Simulation summary

Formula  Case  Theory  Remark  Result
one Pt atom on free-standing monolayer graphene with a pore from four removed atoms (one C and its three nearest neighbours) edged by 6 atoms each bearing one H  -  HSE06+rVV10 on r²SCAN+rVV10 geometries  the same calculation in r2SCAN+rVV10 missed its lab check  E_bind at the most favourable binding site, free-atom reference, positive when bound 3.20 eV; relative energy of the deepest site (zero: adatom on pristine sheet) -1.60 eV
atomic O adsorbed on Ru(10-15) precovered with 5.9 C2H5 per nm²  1.35 nm² cell  rev-vdW-DF2  the layer rearranges into a lower form than its reference; the search may have missed a lower arrangement of the layer  minimum bond length from adsorbed-species oxygen to surface ruthenium 1.90 Å